adsorbed Sb cluster of size n = 5 on Ru(0001), unreacted with the surface; DFT-PBEsol (remark: the same calculation in r2SCAN+rVV10 missed its lab check); energy of the heaped or upright form less the flat-lying form: 2.96 eV